## CuSnO<sub>2</sub>, sheet
PBE+D3(BJ) results
remark: doubtful: it includes the strain energy of another functional's geometry
mixing enthalpy ΔH<sub>mix</sub> with respect to SnO and CuO in the same 2D structure: -71.17 meV per atom